Computed values

PET-OMAD-S (machine-learned potential) predicts that KCd4As3 (R-3m) has a formation enthalpy of -0.21 eV per atom.

rev-vdW-DF2 predicts that 6H-SiC has a formation enthalpy of -0.29 eV per atom. In experiments on it, the formation enthalpy is -65.2 kJ/mol (6H, 298 K).

DFT-r2SCAN predicts that V3Mn3Sn2 (Pm) (remark: doubtful: it includes the strain energy of another functional's geometry) has a formation enthalpy of -0.04 eV per atom.

MACE-MPA-0 (machine-learned potential) gives GeS (F-43m) (remark: doubtful: it includes the strain energy of another functional's geometry) a formation enthalpy of 0.05 eV per atom. In experiments on GeS (Pnma), the formation enthalpy is -69 kJ/mol (298 K).